DFT results

Calculations on an O atom (neighbours Ga at 1.81 Å (which has 4 O), Ga at 1.83 Å (4 O), In at 2.26 Å (3 O); 2.77 Å from the defect) at an O vacancy holding one H (charge -1; as H on metal; the missing O was bonded to 4 In; nearest metals In at 1.9 Å, In at 2.0 Å, In at 2.5 Å, In at 2.7 Å and Ga at 3.6 Å) in amorphous InGaZnO4 with a low mass density of 5.53 g cm⁻³ with LAK ΔSCF on r²SCAN geometries (remark: not checked against measurements; a learned potential made the glass; metals trap two of the electrons, and in HSE06 such forms are almost never as stable as charge +1; includes a lasting rearrangement of the glass; without the cell's charged background, about 0.2 eV higher per unit of positive charge) yield an O 1s core-level binding energy shift relative to the O average in the defect-free film of 0.14 eV.